According to PBEsol, an Al2 C1 Hf4 N1(11-20) slab in P-3m1, No. 164 (t_film = 8.0 Å) has a work function of 3.3 eV.
According to PBEsol, a face-centered cubic Al(001) slab (t_film = 16.1 Å) has a work function of 4.2 eV. As measured, it has a work function of 4.41 eV (fcc, (001) face).